Calculated properties

| Formula | System | Theory | Remark | ⁷¹Ga C_Q [MHz] |
|---|---|---|---|---|
| InGaZnO4 (amorphous, low density, 5.24 g/cm³) | Ga atom (bonded to 4 O; 3.27 Å from the defect) at interstitial H (charge +1; as a hydroxyl; nearest metals Ga at 2.4 Å, Zn at 2.4 Å, In at 3.1 Å, Ga at 3.3 Å and Ga at 3.3 Å) | HSE06 on r²SCAN geometries | such values missed their lab check; a learned potential made the glass | -19.2 |